DFT results

* MgF2 (P42/mnm), rutile-type, (110)[001] shear, all other stress components relaxed: r²SCAN Mg-F bond length (most elongated bond of this type) under a shear strain of 17.5% 2.041 Å, Mg-F bond length (most elongated bond of this type) under a shear strain of 21% 2.079 Å, Mg-F bond length (most elongated bond of this type) under a shear strain of 24.5% 2.134 Å, Mg-F bond length (most elongated bond of this type) under a shear strain of 28% 2.205 Å